First-principles data

r²SCAN+U gives the (010) MnGe2F6 surface in P21/c (terminated by Ge over F, F and F, from the bulk band edges) a valence band maximum below the vacuum level of 6.47 eV.
r²SCAN predicts that the (110) BN surface in F-43m (terminated by BN over BN, from the bulk band edges) has a valence band maximum below the vacuum level of 7.23 eV.